First-principles data

first transition state for Si-O bond cleavage by F⁻ in the SiO2 cluster model Si(OH)2F-OSiH3 in water, 3 further explicit waters, etchant at 1 mol/L, associative path; at this point: Si-F forms / B3LYP-D4/C-PCM / interatomic distance r(Si-O) for the bond to the departing group 1.636 Å / imaginary frequency magnitude 150 cm^-1 / forming Si–F bond distance 2.320 Å / angle of the bond being formed to the leaving-group bond 80 °
the transition state of the gas-phase silylation Cu(acac)2 + Si2H6 → Cu(SiH3)(acac) + SiH3OC(CH3)(CHC(CH3)(O)), doublet path; acac: acetylacetonate / ωB97X-D3(BJ) / forming Si–O bond length 1.86 Å / Mayer bond order of the developing silicon–oxygen bond 0.60
first transition state in the aqueous cleavage of the Si-O bond of Si(OH)3-OB(OH)3⁻ (a cluster model of borosilicate glass) by water, 3 further explicit waters, in pure water, associative path; at this point: Si-O forms and H transfer / B3LYP-D4/C-PCM / interatomic distance r(Si-O) for the bond to the departing group 1.649 Å / imaginary frequency magnitude 656 cm^-1 / forming Si–O bond distance 1.882 Å / angle of the bond being formed to the leaving-group bond 92 °
second transition state in the aqueous cleavage of the Si-O bond of Si(OH)3-OH by HF, 2 further explicit waters, etchant at 1 mol/L, associative path; at this point: 2 H transfers / B3LYP-D4/C-PCM / interatomic distance r(Si-O) for the bond to the departing group 1.754 Å / imaginary frequency magnitude 460 cm^-1
first transition state in the aqueous cleavage of the Si-O bond of Si(OH)3-OSi(OH)3 (a cluster model of SiO2) by water (helped by F⁻), 3 further explicit waters, etchant at 1 mol/L, associative path; at this point: Si-O forms and H transfer / B3LYP-D4/C-PCM / interatomic distance r(Si-O) for the bond to the departing group 1.667 Å / imaginary frequency magnitude 429 cm^-1 / forming Si–O bond distance 1.845 Å / angle of the bond being formed to the leaving-group bond 86 °
second transition state in the aqueous cleavage of the Si-O bond of Si(OSiH3)2(CH3)-OSiH3 (a cluster model of a low-k organosilicate) by H2F3⁻, 3 further explicit waters, etchant at 1 mol/L, associative path; at this point: Si-O breaks and 2 H transfers / B3LYP-D4/C-PCM / interatomic distance r(Si-O) for the bond to the departing group 1.907 Å / imaginary frequency magnitude 543 cm^-1
third intermediate in the aqueous cleavage of the Si-O bond of Si(NH2)2(OH)-OSiH3 (a cluster model of silicon oxynitride) by HF, 3 further explicit waters, etchant at 1 mol/L, associative path; at this point: adduct / B3LYP-D4/C-PCM / interatomic distance r(Si-O) for the bond to the departing group 1.655 Å
first intermediate in the aqueous cleavage of the Si-O bond of SiF3-OGe(OH)3 (a cluster model of SiGe's oxide) by OH⁻, 3 further explicit waters, etchant at 1 mol/L, associative path; at this point: adduct / B3LYP-D4/C-PCM / interatomic distance r(Si-O) for the bond to the departing group 1.659 Å
fifth intermediate in the aqueous cleavage of the Si-O bond of SiF3-OGe(OH)3 (a cluster model of SiGe's oxide) by water (helped by H3PO4), 3 further explicit waters, etchant at 1 mol/L, associative path; at this point: adduct / B3LYP-D4/C-PCM / interatomic distance r(Si-O) for the bond to the departing group 1.834 Å
first intermediate in the aqueous cleavage of the Si-O bond of Si(OH)3-OSi(OH)F2 (a cluster model of SiO2) by acid hydrolysis with H3O⁺, 3 further explicit waters, etchant at 1 mol/L, associative path; at this point: adduct / B3LYP-D4/C-PCM / interatomic distance r(Si-O) for the bond to the departing group 1.712 Å
first intermediate in the aqueous cleavage of the Si-O bond of Si(OH)3-OGa(OH)2(H2O) (a cluster model of a silicate of Ga) by HF with H3O⁺, 3 further explicit waters, etchant at 1 mol/L, its parts already together, associative path; at this point: adduct / B3LYP-D4/C-PCM / interatomic distance r(Si-O) for the bond to the departing group 1.647 Å / Si–F bond distance (new bond) 1.784 Å / angle between the newly bound group and the leaving group at the reaction center 90 °
second transition state in the aqueous cleavage of the Si-O bond of Si(OH)3-OSiH3 (a cluster model of SiO2) by acid hydrolysis with H3O⁺, 2 further explicit waters, etchant at 1 mol/L, associative path; at this point: Si-O breaks and H transfer / B3LYP-D4/C-PCM / interatomic distance r(Si-O) for the bond to the departing group 2.079 Å / imaginary frequency magnitude 449 cm^-1
third transition state in the aqueous cleavage of the Si-O bond of Si(OH)2F-OSi(OH)3 (a cluster model of SiO2) by water (helped by NH4⁺), 3 further explicit waters, etchant at 1 mol/L, associative path; at this point: H transfer / B3LYP-D4/C-PCM / interatomic distance r(Si-O) for the bond to the departing group 1.880 Å / imaginary frequency magnitude 564 cm^-1
first transition state in the aqueous cleavage of the Si-O bond of Si(NHSiH3)2(OH)-OSiH3 (a cluster model of silicon oxynitride) by OH⁻, 3 further explicit waters, etchant at 1 mol/L, associative path; at this point: Si-O forms / B3LYP-D4/C-PCM / interatomic distance r(Si-O) for the bond to the departing group 1.663 Å / imaginary frequency magnitude 139 cm^-1 / forming Si–O bond distance 2.632 Å / angle of the bond being formed to the leaving-group bond 176 °
first transition state in the aqueous cleavage of the Si-O bond of Si(OH)2F-OSiH3 (a cluster model of SiO2) by acid hydrolysis with H3O⁺, 6 further explicit waters, etchant at 1 mol/L, associative path; at this point: Si-O forms / B3LYP-D4/C-PCM / interatomic distance r(Si-O) for the bond to the departing group 1.624 Å / imaginary frequency magnitude 152 cm^-1 / forming Si–O bond distance 2.264 Å / angle of the bond being formed to the leaving-group bond 83 °
first intermediate in the aqueous cleavage of the Si-O bond of Si(OSiH3)F2-OSiH3 (a cluster model of SiO2) by water (helped by acetic acid), 3 further explicit waters, etchant at 1 mol/L, associative path; at this point: adduct / B3LYP-D4/C-PCM / interatomic distance r(Si-O) for the bond to the departing group 1.659 Å
intermediate in the aqueous cleavage of the Si-O bond of Si(OH)F2-OSiH3 (a cluster model of SiO2) by acetic acid, 3 further explicit waters, etchant at 1 mol/L, associative path; at this point: adduct / B3LYP-D4/C-PCM / interatomic distance r(Si-O) for the bond to the departing group 1.666 Å
TS2 for Si–O bond cleavage in Si(OSiH3)3-OH (SiO2 cluster model) by aqueous HF2⁻, 3 further explicit waters, etchant at 1 mol/L, associative path; at this point: 2 H transfers / B3LYP-D4/C-PCM / interatomic distance r(Si-O) for the bond to the departing group 1.765 Å / imaginary frequency magnitude 599 cm^-1
third transition state in the aqueous cleavage of the Si-O bond of Si(OPO(OH)2)(OSiH3)2-OSiH3 (a cluster model of SiO2) by HF with H3O⁺, 3 further explicit waters, etchant at 1 mol/L, its parts already together, associative path; at this point: Si-O breaks / B3LYP-D4/C-PCM / interatomic distance r(Si-O) for the bond to the departing group 2.144 Å / imaginary frequency magnitude 70 cm^-1
first intermediate in the aqueous cleavage of the Si-O bond of SiF2-O in the ring SiF2O(SiH2O) (a cluster model of strained SiO2) by HF2⁻, 3 further explicit waters, etchant at 1 mol/L, associative path; at this point: adduct / B3LYP-D4/C-PCM / interatomic distance r(Si-O) for the bond to the departing group 1.704 Å
the transition state of the gas-phase reaction CH3C(O)OH + SiH(OSiH3)3 → H2 + Si(OSiH3)3(OC(O)(CH3)), singlet path; second reactant: a molecular model of a hydride; surface modeled: silica / ωB97X-D3(BJ) / forming Si–O bond length 1.82 Å / Mayer bond order of the developing silicon–oxygen bond 0.72
third transition state in the aqueous cleavage of the Si-O bond of Si(OSiH3)F2-OSiH3 (a cluster model of SiO2) by acid hydrolysis with H3O⁺, 3 further explicit waters, etchant at 1 mol/L, associative path; at this point: H transfer / B3LYP-D4/C-PCM / interatomic distance r(Si-O) for the bond to the departing group 1.635 Å / imaginary frequency magnitude 288 cm^-1
the third transition state in the aqueous cleavage of the Si-O bond of SiF3-OSiH3 (a cluster model of SiO2) by HF with HCl, 3 further explicit waters, etchant at 1 mol/L, its parts already together, associative path; at this point: Si-O forms / B3LYP-D4/C-PCM / interatomic distance r(Si-O) for the bond to the departing group 1.858 Å / imaginary frequency magnitude 48 cm^-1 / forming Si–O bond distance 3.271 Å / angle of the bond being formed to the leaving-group bond 74 °
third transition state in the aqueous cleavage of the Si-O bond of Si(CH3)2(OH)-OSi(OH)3 (a cluster model of a low-k organosilicate) by water, 3 further explicit waters, in pure water, associative path; at this point: Si-O breaks and 3 H transfers / B3LYP-D4/C-PCM / interatomic distance r(Si-O) for the bond to the departing group 1.894 Å / imaginary frequency magnitude 497 cm^-1
the second transition state in the aqueous cleavage of the Si-O bond of Si(OH)F2-OSiH3 (a cluster model of SiO2) by H2PO4⁻, 3 further explicit waters, etchant at 1 mol/L, associative path; at this point: Si-O breaks and H transfer / B3LYP-D4/C-PCM / interatomic distance r(Si-O) for the bond to the departing group 1.901 Å / imaginary frequency magnitude 474 cm^-1
first intermediate in the aqueous cleavage of the Si-O bond of Si(NHSiH3)2(OH)-OSiH3 (a cluster model of silicon oxynitride) by water (helped by H3PO4), 3 further explicit waters, etchant at 1 mol/L, associative path; at this point: adduct / B3LYP-D4/C-PCM / interatomic distance r(Si-O) for the bond to the departing group 1.648 Å
saddle point of the gas-phase Si(OCH3)3(CH2CH2CH3) + c-(CH2SiH2CH2SiH2) → Si(OCH3)2(CH2CH2CH3)(CH2SiH2CH2SiH2OCH3) reaction, singlet path; second reactant: a molecular model of a carbosilane ring of two Si; surface modeled: a low-k organosilicate / ωB97X-D3(BJ) / Si···O separation in the bond undergoing cleavage 1.79 Å / breaking-bond Si-O MBO 0.70 / Si···C separation in the bond undergoing cleavage 2.27 Å / breaking-bond Si-C MBO 0.52 / forming Si–C bond length 2.40 Å / Mayer bond order of the developing silicon–carbon bond 0.42
second transition state in the aqueous cleavage of the Si-O bond of SiH(OSiH3)2-OSiH3 (a cluster model of hydrogen silsesquioxane) by HF with H3O⁺, 3 further explicit waters, etchant at 1 mol/L, its parts already together, associative path; at this point: Si-O breaks / B3LYP-D4/C-PCM / interatomic distance r(Si-O) for the bond to the departing group 2.255 Å / imaginary frequency magnitude 58 cm^-1
reaction intermediate for cleavage of the Si–O bond in Si(OSiH3)2(OH)-OSiH3 (SiO2 cluster model) by H2SO4 in aqueous solution, 3 further explicit waters, etchant at 1 mol/L, its parts already together, associative path; at this point: adduct / B3LYP-D4/C-PCM / interatomic distance r(Si-O) for the bond to the departing group 1.944 Å
second transition state in the aqueous cleavage of the Si-O bond of SiF3-OB(OH)3⁻ (a cluster model of borosilicate glass) by HF, 3 further explicit waters, etchant at 1 mol/L, associative path; at this point: H transfer / B3LYP-D4/C-PCM / interatomic distance r(Si-O) for the bond to the departing group 1.675 Å / imaginary frequency magnitude 680 cm^-1
TS2 for Si–O bond cleavage in Si(OH)2F-OSi(OH)3 (SiO2 cluster model) by aqueous OH⁻, no further explicit waters, etchant at 1 mol/L, associative path; at this point: Si-O breaks / B3LYP-D4/C-PCM / interatomic distance r(Si-O) for the bond to the departing group 2.430 Å / imaginary frequency magnitude 115 cm^-1
the first transition state in the aqueous cleavage of the Si-O bond of Si(OH)F2-OSiH3 (a cluster model of SiO2) by H2F3⁻, 3 further explicit waters, etchant at 1 mol/L, associative path; at this point: Si-F forms and 2 H transfers / B3LYP-D4/C-PCM / interatomic distance r(Si-O) for the bond to the departing group 1.610 Å / imaginary frequency magnitude 166 cm^-1 / forming Si–F bond distance 2.370 Å / angle of the bond being formed to the leaving-group bond 79 °